Relaxed structures from a DFT study of Al on Si's site next to C on Si's site in SiC (P63mc)

They can include metastable forms and reference structures, such as a clean host or a free molecule. Learned potentials proposed many of the starting structures, and made any amorphous part.

A periodic cell (AlC201Si198, net moment 1 μB), relaxed in r2SCAN:
400
Lattice="15.3893 0 0 -7.6947 13.3275 0 0 0 20.1545" pbc="T T T"
Si 6.155 0 -0.002
Si 9.233 0 0
Si 12.312 0 -0.001
Si -1.538 2.665 -0.002
Si 1.539 2.665 -0.001
Si 4.616 2.665 -0.001
Si 7.694 2.665 -0.001
Si 10.773 2.666 0
Si -3.078 5.332 -0.001
Si 0 5.331 0
Si 3.078 5.33 0.001
Si 6.155 5.331 0
Si 9.234 5.332 0
Si -1.539 7.997 0
Si 1.539 7.997 0.001
Si 4.616 7.997 0
Si 7.694 7.998 -0.001
Si -0.001 10.663 0.001
Si 3.078 10.662 0
Si 6.156 10.663 0
C -0.001 0 1.888
C 3.077 -0.001 1.888
C 6.155 0 1.888
C 9.232 0 1.89
C 12.312 0 1.889
C -1.538 2.665 1.889
C 1.538 2.665 1.889
C 4.616 2.664 1.889
C 7.693 2.665 1.89
C 10.773 2.666 1.889
C -3.078 5.331 1.889
C 0 5.33 1.891
C 3.077 5.329 1.892
C 6.154 5.33 1.89
C 9.233 5.331 1.889
C -4.618 7.997 1.888
C -1.54 7.997 1.89
C 1.538 7.996 1.89
C 4.616 7.996 1.891
C 7.694 7.997 1.89
C -6.157 10.662 1.886
C -3.079 10.662 1.888
C -0.002 10.663 1.892
C 3.078 10.662 1.889
C 6.156 10.662 1.891
Si 0 1.776 2.521
Si 3.077 1.777 2.519
Si 6.155 1.775 2.522
Si 9.234 1.777 2.52
Si 12.312 1.777 2.52
Si -1.539 4.442 2.52
Si 1.538 4.44 2.523
Si 4.617 4.439 2.523
Si 7.694 4.443 2.519
Si 10.772 4.443 2.52
Si -3.079 7.108 2.52
Si -0.001 7.108 2.521
Si 3.078 7.107 2.521
Si 6.156 7.107 2.521
Si 9.233 7.108 2.519
Si -4.618 9.774 2.519
Si -1.541 9.774 2.522
Si 1.539 9.773 2.52
Si 4.617 9.773 2.52
Si 7.696 9.774 2.522
Si -6.158 12.437 2.517
Si -3.077 12.439 2.519
Si -0.002 12.441 2.524
Si 3.078 12.439 2.52
Si 6.157 12.439 2.522
C 0 1.775 4.419
C 3.077 1.775 4.414
C 6.154 1.775 4.42
C 9.233 1.777 4.414
C 12.311 1.777 4.416
C -1.54 4.442 4.416
C 1.538 4.437 4.422
C 4.616 4.437 4.422
C 7.694 4.443 4.413
C 10.772 4.443 4.415
C -3.079 7.108 4.416
C -0.002 7.107 4.418
C 3.077 7.105 4.417
C 6.155 7.106 4.418
C 9.232 7.108 4.415
C -4.62 9.774 4.415
C -1.544 9.775 4.42
C 1.539 9.772 4.414
C 4.617 9.773 4.417
C 7.696 9.774 4.421
C -6.159 12.437 4.411
C -3.078 12.439 4.414
C -0.004 12.441 4.422
C 3.079 12.438 4.415
C 6.158 12.44 4.42
Si 0.005 0 5.046
Si 9.234 0 5.039
Si 12.312 0 5.04
Si -1.539 2.665 5.039
Si 1.54 2.658 5.048
Si 4.615 2.655 5.048
Si 7.694 2.667 5.038
Si 10.772 2.666 5.039
Si -3.079 5.331 5.039
Si -0.001 5.329 5.041
Si 3.077 5.327 5.042
Si 6.156 5.327 5.042
Si 9.233 5.331 5.038
Si -1.542 7.998 5.041
Si 1.538 7.995 5.039
Si 4.616 7.995 5.04
Si 7.695 7.996 5.041
Si 10.77 7.997 5.038
Si -6.153 10.665 5.046
Si -3.087 10.665 5.045
Si -0.002 10.662 5.039
Si 3.077 10.662 5.039
Si 6.156 10.662 5.041
Si -4.62 13.324 5.025
Si 6.149 0.001 5.056
C 0.01 0 6.942
C 9.236 -0.001 6.922
C 12.316 0.001 6.93
C -1.537 2.664 6.928
C 1.542 2.651 6.945
C 4.612 2.651 6.945
C 7.695 2.67 6.92
C 10.773 2.666 6.928
C -3.078 5.332 6.928
C 0 5.327 6.932
C 3.078 5.327 6.931
C 6.155 5.324 6.933
C 9.234 5.333 6.927
C -1.544 7.999 6.932
C 1.539 7.994 6.928
C 4.617 7.994 6.93
C 7.696 7.997 6.932
C 10.77 7.998 6.926
C -6.151 10.67 6.943
C -3.095 10.669 6.934
C 0.003 10.66 6.921
C 3.078 10.662 6.928
C 6.156 10.661 6.93
C -4.627 13.321 6.897
C 6.144 0.002 6.957
Si 1.567 0.866 7.587
Si 4.562 0.861 7.595
Si 7.7 0.897 7.57
Si 10.775 0.889 7.561
Si 13.859 0.889 7.56
Si 0.003 3.545 7.561
Si 3.076 3.549 7.568
Si 6.152 3.54 7.562
Si 9.233 3.556 7.561
Si 12.313 3.554 7.559
Si -1.541 6.22 7.56
Si 1.538 6.217 7.559
Si 4.617 6.216 7.561
Si 7.695 6.217 7.56
Si 10.771 6.222 7.558
Si -3.088 8.893 7.561
Si -0.002 8.885 7.56
Si 3.077 8.885 7.56
Si 6.156 8.884 7.56
Si 9.237 8.891 7.561
Si -1.545 11.534 7.569
Si 7.693 11.55 7.565
Si -4.621 11.587 7.586
Si 1.536 11.553 7.558
Si 4.617 11.551 7.56
C 7.75 0.933 9.424
C -1.542 11.468 9.42
C 1.683 0.793 9.517
C 4.337 0.821 9.496
C 10.795 0.89 9.455
C 13.888 0.888 9.454
C 0.019 3.527 9.455
C 6.138 3.515 9.456
C 3.073 3.562 9.46
C 9.241 3.57 9.456
C 12.32 3.555 9.454
C -1.537 6.221 9.455
C 1.541 6.216 9.454
C 4.619 6.217 9.456
C 7.694 6.219 9.456
C 10.774 6.227 9.454
C -3.104 8.906 9.455
C 0.006 8.878 9.453
C 3.08 8.885 9.455
C 6.156 8.885 9.455
C 9.247 8.916 9.455
C 7.688 11.547 9.458
C 1.539 11.554 9.452
C 4.62 11.551 9.455
C -4.623 11.749 9.516
C 3.074 0.007 10.081
Si 9.234 0.013 10.071
Si 12.332 0 10.078
Si 1.572 2.628 10.087
Si 4.583 2.622 10.097
Si -1.529 2.662 10.079
Si 7.71 2.658 10.074
Si 10.778 2.668 10.077
Si -3.076 5.334 10.078
Si 0.008 5.321 10.079
Si 3.083 5.335 10.085
Si 6.152 5.314 10.079
Si 9.239 5.337 10.079
Si -4.619 8.004 10.079
Si -1.546 8.011 10.077
Si 1.544 7.996 10.081
Si 4.62 7.996 10.079
Si 7.701 8.008 10.077
Si -6.141 10.712 10.085
Si -3.084 10.708 10.079
Si -0.002 10.665 10.075
Si 3.078 10.666 10.077
Si 6.155 10.66 10.08
Si -7.652 13.311 10.087
Al -1.554 13.324 10.078
C 3.074 0.003 11.761
C 6.153 0.009 12.042
C 9.233 0.004 11.965
C 12.316 0.001 11.966
C 15.387 -0.001 11.966
C -1.537 2.666 11.966
C 1.539 2.667 11.966
C 4.618 2.667 11.973
C 7.697 2.668 11.968
C 10.775 2.668 11.967
C -3.077 5.333 11.967
C 0.001 5.33 11.966
C 3.078 5.333 11.969
C 6.156 5.329 11.967
C 9.235 5.335 11.968
C -4.618 7.999 11.967
C -1.541 8.001 11.965
C 1.539 7.998 11.967
C 4.616 7.997 11.967
C 7.696 7.999 11.966
C -6.157 10.663 11.965
C -3.079 10.666 11.963
C -0.001 10.667 11.965
C 3.077 10.664 11.966
C 6.154 10.662 11.967
Si 3.08 1.758 12.549
Si -6.138 12.45 12.546
Si 0.001 1.777 12.594
Si 6.161 1.771 12.608
Si 9.234 1.779 12.597
Si 12.313 1.779 12.597
Si -1.539 4.443 12.597
Si 1.541 4.442 12.596
Si 4.618 4.442 12.599
Si 7.698 4.441 12.597
Si 10.773 4.444 12.597
Si -3.078 7.111 12.596
Si -0.002 7.11 12.594
Si 3.078 7.11 12.6
Si 6.158 7.108 12.595
Si 9.235 7.11 12.598
Si -4.614 9.778 12.592
Si -1.54 9.781 12.594
Si 1.537 9.778 12.597
Si 4.616 9.775 12.598
Si 7.695 9.776 12.595
Si -0.007 12.448 12.602
Si 3.077 12.443 12.595
Si 6.157 12.438 12.597
Si -3.082 12.456 12.552
C -0.001 1.779 14.487
C 3.079 1.762 14.462
C 6.158 1.79 14.503
C 9.234 1.779 14.494
C 12.312 1.778 14.492
C -1.539 4.444 14.492
C 1.54 4.442 14.491
C 4.615 4.444 14.493
C 7.696 4.446 14.494
C 10.773 4.444 14.493
C -3.078 7.11 14.492
C -0.001 7.109 14.491
C 3.077 7.109 14.494
C 6.156 7.109 14.491
C 9.233 7.11 14.493
C -4.618 9.773 14.487
C -1.54 9.778 14.49
C 1.539 9.774 14.493
C 4.616 9.774 14.493
C 7.695 9.776 14.49
C -6.143 12.448 14.459
C -3.099 12.444 14.47
C 0.006 12.438 14.5
C 3.079 12.441 14.491
C 6.157 12.439 14.491
Si 0.006 0.001 15.101
Si 3.077 -0.001 15.109
Si 6.149 0.002 15.099
Si 9.233 0.001 15.118
Si 12.312 0.001 15.115
Si -1.539 2.667 15.114
Si 1.542 2.66 15.102
Si 4.615 2.663 15.107
Si 7.695 2.669 15.12
Si 10.772 2.667 15.116
Si -3.078 5.333 15.115
Si 0 5.332 15.114
Si 3.077 5.331 15.116
Si 6.156 5.331 15.116
Si 9.234 5.333 15.116
Si -4.617 7.999 15.113
Si -1.54 8 15.114
Si 1.537 7.998 15.116
Si 4.617 7.997 15.116
Si 7.695 7.999 15.115
Si -6.152 10.669 15.1
Si -3.084 10.669 15.104
Si -0.001 10.665 15.117
Si 3.077 10.664 15.116
Si 6.156 10.663 15.115
C 0.003 -0.001 16.995
C 3.076 0.002 17
C 6.152 0 16.996
C 9.235 0.001 17.007
C 12.312 0.001 17.004
C -1.538 2.666 17.003
C 1.541 2.664 16.996
C 4.612 2.665 17
C 7.696 2.667 17.008
C 10.773 2.667 17.006
C -3.077 5.332 17.005
C 0 5.332 17.004
C 3.077 5.332 17.005
C 6.155 5.332 17.005
C 9.234 5.332 17.006
C -4.617 7.999 17.003
C -1.539 7.998 17.004
C 1.538 7.997 17.005
C 4.617 7.997 17.005
C 7.694 7.998 17.004
C -6.156 10.667 16.995
C -3.079 10.665 16.998
C 0 10.662 17.007
C 3.077 10.663 17.005
C 6.155 10.663 17.004
Si 1.539 0.889 17.631
Si 4.615 0.888 17.63
Si 7.692 0.888 17.632
Si 10.773 0.89 17.636
Si 13.852 0.888 17.63
Si 0.002 3.554 17.631
Si 3.077 3.554 17.633
Si 6.154 3.553 17.633
Si 9.234 3.555 17.637
Si 12.312 3.555 17.635
Si -1.539 6.221 17.635
Si 1.539 6.22 17.636
Si 4.616 6.22 17.636
Si 7.694 6.22 17.635
Si 10.773 6.221 17.635
Si -3.078 8.888 17.632
Si -0.001 8.886 17.636
Si 3.077 8.886 17.636
Si 6.155 8.886 17.635
Si 9.233 8.888 17.63
Si -4.617 11.553 17.63
Si -1.541 11.552 17.631
Si 1.538 11.552 17.636
Si 4.617 11.551 17.635
Si 7.695 11.552 17.63
C 1.538 0.889 19.528
C 4.616 0.889 19.528
C 7.693 0.888 19.529
C 10.773 0.889 19.532
C 13.851 0.888 19.528
C 0.001 3.554 19.528
C 3.077 3.554 19.53
C 6.154 3.554 19.53
C 9.234 3.554 19.533
C 12.312 3.554 19.531
C -1.538 6.22 19.531
C 1.539 6.22 19.532
C 4.616 6.22 19.532
C 7.694 6.22 19.532
C 10.773 6.22 19.531
C -3.078 8.886 19.529
C 0 8.885 19.532
C 3.077 8.885 19.532
C 6.155 8.886 19.531
C 9.233 8.886 19.527
C -4.618 11.551 19.527
C -1.54 11.551 19.529
C 1.538 11.551 19.532
C 4.617 11.551 19.531
C 7.695 11.551 19.528
Si 0 0 20.152
Si 3.078 0 20.152
Si -4.617 7.998 20.152
Si -6.156 10.663 20.151
Si -3.078 10.663 20.152

A periodic cell (AlC201Si198, charge -1), relaxed in r2SCAN:
400
Lattice="15.3893 0 0 -7.6947 13.3275 0 0 0 20.1545" pbc="T T T"
Si 0 0.001 -0.002
Si 3.078 0 -0.002
Si 6.155 0 0
Si 9.232 0 0.001
Si 12.312 0 0
Si -1.538 2.665 -0.001
Si 1.539 2.665 -0.001
Si 4.616 2.665 -0.001
Si 7.693 2.665 0
Si 10.773 2.666 0.001
Si -3.078 5.332 0
Si 0 5.331 0
Si 3.077 5.33 0.001
Si 6.155 5.33 0
Si 9.233 5.331 0
Si -4.617 7.998 -0.002
Si -1.539 7.998 0.001
Si 1.538 7.996 0.001
Si 4.616 7.996 0.001
Si 7.695 7.998 0
Si -3.078 10.663 -0.001
Si -0.002 10.663 0.002
Si 3.078 10.662 0.001
Si 6.156 10.663 0
C 0 0 1.888
C 3.077 0 1.889
C 6.155 0.001 1.889
C 9.232 0 1.891
C 12.313 0 1.89
C -1.538 2.665 1.889
C 1.538 2.665 1.889
C 4.616 2.665 1.889
C 7.693 2.665 1.89
C 10.773 2.666 1.89
C -3.078 5.331 1.89
C 0 5.33 1.891
C 3.077 5.33 1.892
C 6.155 5.331 1.89
C 9.233 5.332 1.889
C -4.617 7.998 1.889
C -1.54 7.997 1.891
C 1.539 7.996 1.891
C 4.617 7.996 1.89
C 7.695 7.997 1.89
C -6.156 10.662 1.887
C -3.079 10.663 1.889
C -0.001 10.663 1.892
C 3.078 10.662 1.89
C 6.157 10.663 1.891
Si 0.001 1.776 2.523
Si 3.078 1.778 2.522
Si 6.154 1.775 2.526
Si 9.233 1.777 2.522
Si 12.311 1.777 2.522
Si -1.539 4.442 2.522
Si 1.539 4.44 2.525
Si 4.617 4.44 2.525
Si 7.694 4.442 2.521
Si 10.772 4.443 2.521
Si -3.078 7.109 2.522
Si -0.001 7.108 2.523
Si 3.078 7.107 2.523
Si 6.156 7.107 2.522
Si 9.233 7.109 2.521
Si -4.618 9.775 2.522
Si -1.541 9.775 2.525
Si 1.538 9.774 2.522
Si 4.617 9.774 2.522
Si 7.696 9.774 2.524
Si -6.157 12.439 2.52
Si -3.077 12.44 2.523
Si -0.003 12.441 2.527
Si 3.078 12.439 2.522
Si 6.157 12.44 2.524
C 0.001 1.776 4.42
C 3.077 1.777 4.414
C 6.154 1.776 4.421
C 9.233 1.777 4.415
C 12.312 1.777 4.416
C -1.539 4.442 4.417
C 1.538 4.438 4.423
C 4.616 4.438 4.421
C 7.694 4.443 4.414
C 10.772 4.443 4.416
C -3.079 7.109 4.417
C -0.001 7.108 4.419
C 3.078 7.106 4.417
C 6.156 7.107 4.418
C 9.233 7.108 4.415
C -4.619 9.775 4.416
C -1.543 9.776 4.421
C 1.539 9.773 4.415
C 4.618 9.773 4.417
C 7.698 9.775 4.421
C -6.157 12.438 4.412
C -3.078 12.44 4.416
C -0.005 12.442 4.423
C 3.079 12.439 4.415
C 6.159 12.441 4.421
Si 0.006 0.001 5.05
Si 3.077 -0.001 5.033
Si 9.233 0 5.043
Si 12.313 0 5.043
Si -1.539 2.665 5.042
Si 7.693 2.666 5.042
Si 10.771 2.665 5.042
Si -3.079 5.332 5.041
Si 0 5.33 5.044
Si 3.078 5.328 5.044
Si 6.156 5.328 5.044
Si 9.233 5.331 5.04
Si -4.618 7.998 5.041
Si -1.541 7.999 5.045
Si 1.539 7.997 5.042
Si 4.617 7.996 5.042
Si 7.696 7.997 5.043
Si -6.151 10.666 5.05
Si -0.001 10.663 5.044
Si 3.078 10.662 5.041
Si 6.157 10.663 5.043
Si 6.148 0.003 5.066
Si 1.541 2.658 5.052
Si 4.615 2.658 5.053
Si -3.085 10.667 5.051
C 0.011 0.002 6.943
C 9.236 -0.001 6.924
C 12.317 0.001 6.931
C -1.538 2.665 6.929
C 1.542 2.652 6.946
C 4.61 2.654 6.942
C 7.694 2.669 6.921
C 10.772 2.666 6.929
C -3.079 5.332 6.929
C 0 5.327 6.933
C 3.077 5.329 6.931
C 6.155 5.326 6.932
C 9.234 5.332 6.927
C -4.618 7.998 6.927
C -1.543 8 6.933
C 1.539 7.995 6.929
C 4.618 7.995 6.93
C 7.697 7.998 6.932
C -6.149 10.671 6.944
C -3.092 10.671 6.937
C 0.003 10.66 6.923
C 3.079 10.662 6.929
C 6.157 10.662 6.931
C -4.624 13.325 6.9
C 6.141 0.004 6.959
Si 1.572 0.866 7.593
Si 4.566 0.869 7.612
Si 7.698 0.894 7.574
Si 10.773 0.887 7.563
Si 13.86 0.888 7.562
Si 0.004 3.545 7.563
Si 6.15 3.539 7.563
Si 3.079 3.552 7.571
Si 9.23 3.554 7.562
Si 12.312 3.553 7.56
Si -1.54 6.221 7.562
Si 1.54 6.219 7.562
Si 4.617 6.216 7.561
Si 7.694 6.217 7.561
Si 10.771 6.223 7.56
Si -3.086 8.896 7.565
Si 0.001 8.887 7.564
Si 3.078 8.885 7.561
Si 6.157 8.885 7.561
Si 9.238 8.894 7.562
Si -1.539 11.54 7.579
Si -4.616 11.593 7.591
Si 1.536 11.552 7.561
Si 4.617 11.551 7.561
Si 7.695 11.551 7.567
C 7.748 0.928 9.427
C -1.532 11.465 9.427
C 1.685 0.79 9.523
C 4.361 0.822 9.5
C 10.793 0.887 9.456
C 13.886 0.887 9.455
C 0.016 3.527 9.456
C 6.133 3.514 9.455
C 3.069 3.571 9.461
C 9.238 3.569 9.456
C 12.317 3.554 9.455
C -1.539 6.22 9.456
C 1.54 6.218 9.456
C 4.616 6.217 9.456
C 7.692 6.219 9.456
C 10.772 6.226 9.455
C -3.104 8.907 9.457
C 0.01 8.873 9.456
C 3.08 8.884 9.455
C 6.156 8.885 9.455
C 9.247 8.916 9.456
C 4.62 11.55 9.455
C 7.689 11.548 9.459
C 1.539 11.551 9.453
C -4.621 11.751 9.517
C 3.06 0.019 10.068
Si 9.225 0.012 10.068
Si 12.329 0.001 10.076
Si 1.571 2.629 10.083
Si 4.564 2.609 10.078
Si -1.532 2.661 10.077
Si 7.699 2.652 10.07
Si 10.773 2.666 10.075
Si -3.078 5.333 10.076
Si 0.006 5.321 10.076
Si 3.075 5.331 10.08
Si 6.147 5.309 10.075
Si 9.236 5.334 10.077
Si -4.618 8.005 10.077
Si -1.546 8.012 10.074
Si 1.539 7.992 10.077
Si 4.618 7.994 10.077
Si 7.7 8.007 10.076
Si -6.137 10.715 10.082
Si -3.08 10.714 10.075
Si -0.011 10.659 10.07
Si 3.074 10.666 10.076
Si 6.156 10.661 10.079
Si -7.651 13.316 10.085
Al -1.587 13.325 10.069
C 3.073 0.004 11.762
C 6.159 0.004 12.047
C 9.233 0.001 11.966
C 12.315 0 11.967
C 15.386 -0.001 11.967
C -1.539 2.666 11.966
C 1.537 2.667 11.966
C 4.616 2.666 11.967
C 7.695 2.666 11.967
C 10.773 2.666 11.967
C -3.078 5.332 11.967
C 0 5.33 11.965
C 3.078 5.333 11.968
C 6.155 5.327 11.965
C 9.233 5.334 11.968
C -4.618 7.999 11.967
C -1.541 8 11.965
C 1.54 7.996 11.968
C 4.617 7.996 11.967
C 7.696 7.998 11.965
C -6.157 10.663 11.965
C -3.077 10.666 11.964
C 0.001 10.663 11.966
C 3.078 10.662 11.966
C 6.155 10.661 11.967
Si 3.08 1.758 12.543
Si -6.136 12.452 12.543
Si -3.081 12.459 12.546
Si 0.001 1.776 12.591
Si 6.156 1.765 12.598
Si 9.229 1.775 12.593
Si 12.31 1.777 12.594
Si -1.539 4.443 12.594
Si 1.541 4.442 12.593
Si 4.615 4.436 12.592
Si 7.695 4.437 12.593
Si 10.771 4.442 12.595
Si -3.078 7.112 12.594
Si -0.002 7.11 12.592
Si 3.077 7.108 12.597
Si 6.156 7.105 12.592
Si 9.234 7.109 12.596
Si -4.612 9.78 12.589
Si -1.539 9.783 12.591
Si 1.535 9.777 12.594
Si 4.615 9.774 12.595
Si 7.696 9.777 12.593
Si -0.012 12.447 12.6
Si 3.074 12.442 12.591
Si 6.157 12.438 12.595
C -0.002 1.778 14.487
C 3.078 1.761 14.461
C 6.157 1.789 14.5
C 9.233 1.777 14.494
C 12.311 1.777 14.492
C -1.539 4.443 14.491
C 1.539 4.442 14.49
C 4.615 4.443 14.491
C 7.695 4.444 14.493
C 10.772 4.443 14.493
C -3.078 7.109 14.492
C -0.001 7.109 14.491
C 3.078 7.108 14.494
C 6.156 7.108 14.49
C 9.233 7.109 14.493
C -4.618 9.772 14.486
C -1.54 9.777 14.491
C 1.539 9.773 14.493
C 4.617 9.774 14.493
C 7.695 9.775 14.49
C -6.144 12.448 14.459
C -3.1 12.444 14.47
C 0.007 12.435 14.503
C 3.079 12.439 14.492
C 6.157 12.439 14.491
Si 0.007 0 15.099
Si 3.078 -0.001 15.106
Si 6.149 0.001 15.094
Si 12.312 0 15.113
Si -1.539 2.666 15.112
Si 1.543 2.659 15.099
Si 4.615 2.661 15.103
Si 7.693 2.667 15.116
Si 10.77 2.665 15.114
Si -3.078 5.332 15.113
Si 0.001 5.331 15.112
Si 3.078 5.33 15.113
Si 6.155 5.33 15.112
Si 9.232 5.332 15.114
Si -4.617 7.999 15.111
Si -1.54 8.001 15.112
Si 1.538 7.998 15.113
Si 4.617 7.997 15.113
Si 7.695 7.998 15.112
Si -6.152 10.669 15.098
Si -3.083 10.67 15.101
Si 0.001 10.664 15.116
Si 3.077 10.663 15.113
Si 6.156 10.662 15.113
Si 1.538 13.326 15.116
C 0.003 -0.001 16.995
C 3.076 0.001 17
C 6.152 -0.001 16.996
C 9.235 0.001 17.008
C 12.312 0 17.004
C -1.538 2.666 17.003
C 1.541 2.664 16.996
C 4.612 2.665 16.999
C 7.695 2.667 17.007
C 10.773 2.666 17.006
C -3.078 5.332 17.005
C 0 5.332 17.004
C 3.077 5.331 17.004
C 6.155 5.331 17.004
C 9.234 5.332 17.005
C -4.617 7.998 17.003
C -1.539 7.997 17.004
C 1.538 7.997 17.005
C 4.617 7.997 17.005
C 7.694 7.997 17.003
C -6.156 10.666 16.995
C -3.079 10.665 16.998
C 0 10.661 17.008
C 3.078 10.662 17.005
C 6.156 10.662 17.004
Si 1.54 0.889 17.63
Si 4.616 0.888 17.629
Si 7.692 0.887 17.631
Si 10.772 0.889 17.636
Si 13.852 0.888 17.63
Si 0.002 3.553 17.63
Si 3.077 3.553 17.632
Si 6.153 3.552 17.631
Si 9.233 3.554 17.636
Si 12.312 3.554 17.634
Si -1.539 6.221 17.634
Si 1.539 6.22 17.635
Si 4.616 6.219 17.634
Si 7.694 6.22 17.634
Si 10.772 6.221 17.634
Si -3.078 8.888 17.631
Si -0.001 8.886 17.636
Si 3.077 8.885 17.635
Si 6.155 8.886 17.634
Si 9.233 8.888 17.629
Si -4.617 11.553 17.629
Si -1.54 11.552 17.63
Si 1.538 11.551 17.636
Si 4.617 11.551 17.634
Si 7.696 11.552 17.629
C 1.538 0.889 19.528
C 4.616 0.889 19.528
C 7.693 0.888 19.529
C 10.773 0.889 19.533
C 13.851 0.888 19.528
C 0.001 3.554 19.528
C 3.077 3.554 19.53
C 6.154 3.554 19.529
C 9.233 3.554 19.532
C 12.312 3.554 19.531
C -1.539 6.22 19.532
C 1.539 6.219 19.532
C 4.616 6.219 19.532
C 7.694 6.22 19.531
C 10.772 6.22 19.531
C -3.078 8.886 19.529
C 0 8.885 19.533
C 3.078 8.885 19.532
C 6.155 8.886 19.531
C 9.233 8.887 19.528
C -4.617 11.551 19.528
C -1.54 11.551 19.53
C 1.539 11.55 19.533
C 4.617 11.551 19.531
C 7.695 11.551 19.528
Si -6.156 10.663 20.152
